- Ge(111) surface with each topmost Ge atom bonded to one H atom, etch step (*Ge)GeHF2 → *GeF + GeHF(g) (GeHF leaving), 1.25 nm² cell: RPBE//r2SCAN+rVV10 (remark: r2SCAN+rVV10 missed its lab check on desorption) energy of reaction to form the isolated products 1.27 eV
- a-GaZnO (Ga:Zn = 1:5), O atom (bonded to 2 Ga and 1 Zn; 2.76 Å from the defect) at interstitial H (charge -1; as a hydroxyl; nearest metals Ga at 2.3 Å, Zn at 2.6 Å, Zn at 2.7 Å, Ga at 2.7 Å and Ga at 3.4 Å): r²SCAN (remark: such values missed their lab check; a learned potential made the glass; metals trap two of the electrons, and in HSE06 such forms are almost never as stable as charge +1) ¹⁷O quadrupolar coupling constant C_Q 5.58 MHz, quadrupolar asymmetry 0.72
- NiAl [Pm3̄m], vacancy-mediated migration of Re, on Al's site, paired with a vacancy of Al: r²SCAN QTAIM (Bader) net atomic charge of Re at the saddle point -2.64 e, m_Re at the TS 0 μB, transition-state relaxation volume 2.6 Å³, d_min(Re-Al) at the TS 2.43 angstrom, d_min(Re-Ni) at the TS 2.45 angstrom
- a regular Si atom (as a self-trapping site) near the interface of amorphous SiO2 on amorphous InGaZnO4, 0.4 Å into the amorphous SiO2 from interface 2, at a site bonded to 4 O, Fermi level at the VBM of amorphous InGaZnO4: r²SCAN (remark: one site in one model; not checked against measurements) formation energy from the neutral site as built, charge 0 0.00 eV
- a-InGaO (In:Ga = 1:2), Ga atom (neighbours O at 1.85, 1.93, 1.97 and 1.98 Å; nearest metal Ga at 2.68 Å; 2.09 Å from the defect) at an O vacancy holding one H (charge 0; as H on metal; the missing O was bonded to 4 Ga; nearest metals Ga at 1.7 Å, Ga at 2.0 Å, Ga at 2.1 Å, Ga at 2.1 Å and Ga at 3.3 Å): LAK on r2SCAN geometries (remark: a learned potential made the glass; this form is never the stable one in HSE06) s-like net spin within the atom's PAW radius 0.041 electrons, atomic p spin population (PAW sphere) 0.057 electrons, spin-up minus spin-down d occupation in the atom's PAW sphere 0.018 electrons
- amorphous SiO2 with 4.1 OH per nm², reaction O-H* + SiH3(NsBu2) → O-SiH3* + HNsBu2 (first ligand exchange; NsBu2 = di-sec-butylamido), 1.45 nm² cell: HSE06-D3(BJ)//r2SCAN+rVV10 (remark: not checked against measurements; one patch of a glass that a learned potential made) ΔE_ads of the pre-reaction complex (negative when bound) -1.12 eV, E_rxn (non-interacting reactants to non-interacting products) -0.70 eV, reaction energy from separated reactants to separated products at the most favorable site found -0.86 eV, E(adsorbed products before desorption) − E(separated reactants) -1.47 eV, energy required to desorb the gaseous product 0.77 eV
- amorphous indium gallium zinc oxide with an atomic ratio of In:Ga:Zn = 1:4:1, O atom (bonded to 2 In and 1 Ga; 3.52 Å from the defect) at an O vacancy holding one H (charge -1; as H on metal; the missing O was bonded to 1 In and 2 Ga; nearest metals Ga at 1.8 Å, Ga at 2.0 Å, In at 2.5 Å, Zn at 3.3 Å and Ga at 3.4 Å): r²SCAN (remark: not checked against measurements; a learned potential made the glass; it may ionize in a larger cell; metals trap two of the electrons, and in HSE06 such forms are almost never as stable as charge +1; without the cell's charged background, about 0.2 eV higher per unit of positive charge; with the core hole its sign may differ) initial-state O 1s core-level shift (CLS) from the mean O binding energy in the defect-free film 0.01 eV, initial-state chemical shift of the O 1s XPS binding energy from the same atom's defect-free value -0.01 eV
- SiO2 on Si3N4, Si atom (bonded to 3 N at 1.80 to 2.12 Å; 3.4 Å from the defect's centre; 6.3 Å into the amorphous Si3N4 from the other interface) at an N vacancy (charge -2; spin moment 1 μB; 4.6 Å into the amorphous Si3N4 from the interface) in a stack: PBEsol ΔSCF on HSE06 geometries (remark: atoms' shifts narrowly missed their lab check; one small model of the interface; the mean of any spin-split line; atoms move off their sites; the frozen core made Si's shifts 12% too large in test molecules) Si 2p chemical shift from the average binding energy in the bulk-like region of the amorphous Si₃N₄ in the absence of the defect -2.34 eV
- a-InGaZnO₄ cooled at a rate of 3 × 10¹² K/s, O atom (bonded to 1 In and 2 Ga; 2.75 Å from the defect) at interstitial H (charge -1; as a hydroxyl; nearest metals Ga at 2.3 Å, Zn at 2.4 Å, Zn at 2.5 Å, Zn at 2.6 Å and In at 2.6 Å): r²SCAN (remark: not checked against measurements; a learned potential made the glass; it may ionize in a larger cell; metals trap two of the electrons, and in HSE06 such forms are almost never as stable as charge +1; without the cell's charged background, about 0.2 eV higher per unit of positive charge; with the core hole its sign may differ) initial-state O 1s core-level shift (CLS) from the mean O binding energy in the defect-free film 0.05 eV, initial-state chemical shift of the O 1s XPS binding energy from the same atom's defect-free value -0.42 eV
- reaction AlI3* → AlI2* + I* on Al-terminated γ-TiAl(110) precovered with 8.8 CH3 per nm², 1.37 nm² cell: optB88-vdW//rev-vdW-DF2 (remark: the same calculation in rev-vdW-DF2 missed its lab check on clean surfaces' barriers; the surface itself rearranges; an adsorbed state may be short-lived; it may split as it lands; the layer has a lower arrangement that the search missed; the barrier may be too high, as the path starts above the reactants' lowest state; the saddle has no imaginary mode on a rigid slab; the search may have missed a lower arrangement of the layer; may include a further rebuilding of the surface; the layer is metastable) barrier height from the adsorbed reactant to the transition state 0.81 eV
- wurtzite GaN [P63mc], B on Ga's site next to P on N's site, charge +1, spin 1/2, about Cs symmetry, nucleus: Ga with 4 N at 1.95 to 2.09 Å, 3.1 Å from the atom with the most spin: PBEsol on HSE06 geometries (remark: this charge is never the stable one) nuclear quadrupole coupling constant (NQCC) of gallium-69 18.9 MHz, Voronoi spin population of the atom 0.001 electrons
- perovskite CaTiO3 with 1 Bi for Ca and 1 Sc for Ti in 8 formula units, one quasi-random cell, stress-free, space group P1, pseudocubic axes a ≤ b ≤ c: PBEsol on r2SCAN+rVV10 geometries (remark: not checked against measurements) average Born effective charge of Ti along the a axis 6.52 e, average Born effective charge of Ti along the b axis 6.50 e, average Born effective charge of Ti along the c axis 6.46 e, average Born effective charge of Sc along the a axis 4.65 e, average Born effective charge of Sc along the b axis 4.69 e, average Born effective charge of Sc along the c axis 4.73 e
- Ta₄N₃ [I4/mmm], Cd interstitial, vacancy-ordered rock-salt structure: PBEsol on r2SCAN geometries (remark: not checked against measurements) Cd defect formation energy (reference: elemental bulk Cd) 7.82 eV
- silicon (100)-(2×1) with a single chlorine on each dimer atom, etch step F(g) → F (on its neighbour Si), with the surface's Si-Si (the named bond) parted (the first reaction of F• near the Si-Si dimer bond of (*Si)2(*SiCl)SiCl), 1.18 nm² cell: rev-vdW-DF2//r2SCAN+rVV10 (remark: r2SCAN+rVV10 missed its lab check on barriers; a barrierless path may exist; a lower path may exist; another bond may react more easily; its electronic state is in doubt; semilocal DFT tends to lower or remove radicals' barriers; the etchant has already bound at the start; the saddle covers only part of the step; the saddle may be that of another motion) activation barrier in the reverse direction 1.00 eV
- Ga₂O₃ (amorphous), O atom (bonded to 3 Ga; 3.61 Å from the defect) at an O vacancy holding one H (charge +1; as H on metal; the missing O was bonded to 3 Ga; nearest metals Ga at 1.8 Å, Ga at 2.1 Å, Ga at 2.4 Å, Ga at 3.2 Å and Ga at 3.5 Å): HSE06 on r2SCAN geometries (remark: such values missed their lab check; a learned potential made the glass) ¹⁷O quadrupolar coupling constant C_Q 6.51 MHz
- free-standing ZrO₂ slab (parent phase: polar orthorhombic Pca21, orientation: (010), cation layers: 6), polar axis c, with 4 H2O taken up on each face per 27 Å² cell: one-shot HSE06 on r2SCAN+rVV10 orbitals and geometries (remark: not checked against measurements; the bare film is only metastable; some molecules are loosely bound and turn easily; sensitive to the arrangement of H) ionisation energy change ΔIE from the bare film (bulk band-edge reference, two-face average) 0.18 eV